DFT-PBEsol run on (110)-oriented WAgCu surface (No. 107), 13.5 Å film finished: vacuum work function = 4.55 eV
DFT-PBEsol run on purple plague, (311) surface slab, about 13 Å thick finished: vacuum work function = 4.65 eV
r2SCAN+SOC run on MgLa2CBi (No. 123) finished: density of states within about 0.4 eV of the Fermi energy = 0.429 states/eV per atom
PBEsol+D3(BJ) run on CaMg3 (No. 194) (remark: doubtful: it includes the strain energy of another functional's geometry) finished: formation energy per atom = -0.04 eV per atom
DFT-PBEsol run on PuTe (Fm-3m), Lu substituting for Pu, 1 in 16 finished: cell length a = 6.160 Å, average bond length at the dopant site (6 nearest neighbors) = 3.033 Å, change in cell volume per atom = -0.606 %
MACE-MPA-0 (machine-learned potential) run on La4Cu8Ge2SbP5 (No. 42) finished: bulk elastic modulus = 90 GPa
DFT-r2SCAN run on Hf2Zr3Se10 (No. 2), point defect S_Se (site 3 of 5), 1 in 20 (remark: doubtful: it includes the strain energy of another functional's geometry) finished: ΔE_sub = -0.38 eV
PET-MAD-S 1.6 (machine-learned potential) run on CaAg6Al6 (C2/m), neutral Ag vacancy (site 2 of 3), 26-atom cell, from the pure elements finished: formation energy E_f = 0.99 eV
DFT-r2SCAN run on (101)-oriented Ti4Ru5Al surface (No. 123), 8.9 Å film finished: vacuum work function = 3.56 eV
HSE12 run on Fe2Pt2PdNi (Cm), (010) surface, 5.7 Å film finished: calculated E_gap = 0.00 eV
rev-vdW-DF2 run on In3GaSb4Se4Te8 (No. 6) finished: average volume per atom = 29.6 Å³ per atom
HSE12s run on Sc3Pt4In (R-3m), (10-10) surface, 4.0 Å film finished: calculated E_gap = 0.00 eV